DFT results

We ran rev-vdW-DF2 on a bilayer of SnSSe (S-Sn-Se from the bottom) on GaSe midway between AbbA BaC and AbbA CbA stacking (sites lettered from the bottom, anions in capitals, strained to a common lattice) (remark: not checked against measurements; sensitive to the choice of valence shells) and found that its total energy minus that of the AbbA BaC structure is 13.43 meV per unit cell and its interlayer separation measured between the facing planes of atoms is 3.160 Å.